Computed values

According to r2SCAN+rVV10, magnesium-doped ZrO$_{2}$ in the polar Pca2_1 phase, Mg on 3.12% of cation sites with compensating V_O on 1.56% of O sites (polar-phase (001) in-plane lattice, ε$_{∥}$ = +2%, this phase in its lowest-energy epitaxial orientation, single quasirandom Zr$_{31}$MgO$_{63}$ supercell) (remark: not checked against measurements) has a shortest pseudocubic lattice parameter of 5.002 Å, an intermediate edge length of the pseudocubic cell of 5.160 Å and a longest edge of the pseudocubic cell of 5.367 Å.
At the LC-ωPBE-D3(BJ)/SMD//B3LYP-D4 level, the aqueous cleavage of the Si-Si bond of Si(OSiH3)2(SiH3)-SiH3 (a cluster model of silicon under its native oxide) by F⁻ (3 additional explicit water molecules, 1 M etchant, associative mechanism) (remark: this method missed its lab check; no saddle was found, so a constrained structure stands in for it) shows a free energy of the Si–F bond-forming transition state TS1 relative to the isolated reactants at 25 °C of 74.3 kJ/mol.
At the LAK on r2SCAN geometries level, an O atom (bonded to 1 Ga and 3 Zn; 2.88 Å from the defect) at an O vacancy holding one H (charge -1; as H on metal; the missing O was bonded to 1 In, 1 Ga and 2 Zn; nearest metals Ga at 1.5 Å, In at 1.9 Å, Zn at 2.2 Å, In at 3.0 Å and In at 3.6 Å) in amorphous oxide with a metal composition of In:Ga:Zn = 2:1:2 (remark: such values missed their lab check; a learned potential made the glass; metals trap two of the electrons, and in HSE06 such forms are almost never as stable as charge +1) shows a C_Q(¹⁷O) of -2.61 MHz.
At the HSE06 level, C on O's site in monoclinic HfO2 in P21/c (in its lowest form at each charge) (remark: the supercell may bias an open shell's anisotropy; not checked against measurements) shows an algebraically smallest eigenvalue of P$_{ij}$, the elastic dipole tensor, in the +3 charge state with E$_{F}$ at the valence-band edge (positive if the crystal expands) of -5.0 eV, an intermediate principal value of the elastic dipole tensor (positive = expansive) for charge state +3, Fermi level at the VBM of 2.3 eV and an elastic dipole tensor, max. principal value (q = +3, E$_{F}$ at VBM, > 0 for expansion) of 8.3 eV.
According to r2SCAN+rVV10, a Hf atom (in Cl3Hf; bonded to 3 Cl, and to 2 O of the surface) of the adsorbed product of the step HfCl4 → HfCl3* + Cl* on bare wurtzite ZnO(10-10) (coverage 0.75 per nm²) (remark: the product may have lower forms) has a smallest bond length d(Hf–Cl) of 2.33 Å, a largest bond length d(Hf–Cl) of 2.51 Å, a closest Hf–O contact distance to the surface of 2.00 Å, a largest Hf(adsorbate)–O(surface) bond distance of 2.02 Å and a height above the topmost non-hydrogen atom of the adsorbate-free surface of 1.3 Å.
At the RPBE//rev-vdW-DF2 level, SiH$_{2}$Cl(ads) → SiH$_{2}$(ads) + Cl(ads) on Si-terminated tetragonal WSi$_{2}$(112) shows an energy barrier for the surface reaction from the adsorbed initial state of 0.64 eV.
According to HSE06-D3(BJ)//r2SCAN+rVV10, the reaction SiH3* → SiH2* + H* (decomposition of an adsorbed fragment; the group's H moves to a surface Si atom that is three or more bonds from its site, and its Si atom bonds to a surface Si atom that is two bonds from its site) at the two atoms of one dimer (Si-SiH3 and Si-H) on otherwise clean Si(001)-2×1 under −3.0% in-plane strain (A = 2.22 nm² per surface cell) (remark: r2SCAN+rVV10 missed its lab check on barriers; a state with two lone dangling bonds may have a lower, spin-polarized form) has a forward reaction barrier, E$_{a}$,fwd of 1.14 eV and a reverse activation barrier E$_{a}$(rev) of 1.70 eV.
At the HSE06 on r2SCAN geometries level, the single Shockley stacking fault (4,2) on (0001) in hexagonal carborundum (SiC) in P6$_{3}$mc (6H polytype, Zhdanov notation read towards the Si face, 3% compressive strain normal to the plane, including the work against that constant stress, fault repeat distance 44 Å) (remark: not checked against measurements; a shift away from the gap comes only from the repetition) shows a calculated band gap reduction of 0.240 eV, a valence band maximum relative to that of the perfect crystal of -0.009 eV and an E$_{CBM}$ − E$_{CBM}$(perfect crystal) of -0.249 eV.